Simulation summary

* Ba4Au3Ge5 (P-6m2): DFT-r2SCAN density 7.35 g/cm³
* MgRh2In2 (Imma): DFT-r2SCAN absorption of a small sphere in water (400 to 700 nm) 24 μm²/μm³, absorption of a small sphere in water (700 to 1350 nm) 6.8 μm²/μm³